Formula  Symmetry  Case  Theory  Summed spin population Σρ(In) [electrons]  Summed spin population Σρ(N) [electrons]  Summed spin population Σρ(O) [electrons]  Summed spin population Σρ(Zn) [electrons]
bixbyite In2O3  Ia-3  N on O's site next to Zn on In's site, charge +3, spin 1/2, on the In site with 6 O at a mean 2.19 Å, about C1 symmetry  PBEsol on HSE06 geometries  0.04  0.52  0.40  0.04